Simulation summary

We ran rev-vdW-DF2//r2SCAN+rVV10 on the reaction HF(g) → HF(surface, split or whole) on rearranged form of amorphous SiO2 with OH, after adsorbing 1.4 HF per nm² (1.45 nm² cell) (remark: not checked against measurements; a rebuilt layer, which a real surface needn't reach; one patch of a glass that a learned potential made) and found that its mean reaction energy (from zero up to this coverage) is -0.94 eV and its mean reaction energy (from 0.7 per nm² up to this coverage) is -0.79 eV.